First-principles data

ordered Hf₀.₂₅Zr₀.₇₅O₂ (Pmm2)
functional: DFT (PBE)
lattice constant a: 3.610 Å
lattice constant b: 7.219 Å
lattice constant c: 5.256 Å